Calculated properties

Ca migration by the vacancy mechanism in Ru2Al3 (I4/mmm) (on Ru's site, paired with a vacancy of Ru) was studied in r2SCAN meta-GGA, where its magnetic moment of Ca (in the lowest state) equals 0 μB, its relaxation volume (in the lowest state) equals 12.4 Å³, its shortest Ca-Al distance (in the lowest state) equals 2.64 Å and its shortest Ca-Ru distance (in the lowest state) equals 3.40 Å.
Vacancy-assisted Ca migration in Ni2Al3 (P-3m1) (replacing nickel, with a nickel-site vacancy as its partner) was studied in r2SCAN meta-GGA, where its magnetic moment of Ca (at the transition state) equals 0 μB, its relaxation volume (at the transition state) equals 16.7 Å³, its shortest Ca-Ni distance (at the transition state) equals 2.49 Å and its shortest Ca-Al distance (at the transition state) equals 2.96 Å.